Computed values

Crystal  Space group  Case  Functional  Remark  Result  expt.
TiSiO4  P2  -  LDA  doubtful: it includes the strain energy of another functional's geometry  E_form -3.12 eV atom⁻¹  -
BaSnO₃ (barium stannate)  #87  -  SCAN  doubtful  direction-averaged hole mass m_h (harmonic mean) 7.062 m0  -
InGaAl2O6  Cm  -3% uniaxial strain along [100]  r2SCAN  -  calculated E_g (direct) 3.505 eV  -
Cs₂NbO₆Sb  #123  -  SCAN  doubtful: it includes the strain energy of another functional's geometry  E_form -2.00 eV atom⁻¹  -
CoGe₂PdPt₂Si₂  #107  (001) biaxial strain, ε_∥ = +1.5%, ε_⊥ = 0  revPBE  -  density of electronic states g(E) within roughly 0.2 eV on either side of the Fermi level 0.239 states/eV per atom; energy difference ΔE with respect to the unstrained lattice 6.093 meV atom⁻¹; average in-plane stress (σ_xx + σ_yy)/2 (tensile > 0) 4.246 GPa  -
ordered In₀.₂₅Al₀.₇₅P₀.₅As₀.₅  #25  -  SevenNet-l3i5 (machine-learned potential)  -  E_form -0.48 eV atom⁻¹  -
PtSn₄  #68  -3.6% (001) biaxial strain  PBEsol  -  density of electronic states g(E) within roughly 0.2 eV on either side of the Fermi level 0.296 states/eV per atom  -
CuAu-ordered InGaSb2  P-4m2  -  PBE+D3(BJ)  -  calculated bandgap energy 0.00 eV  Ga0.5In0.5Sb (alloy, F-43m): band gap 0.34 eV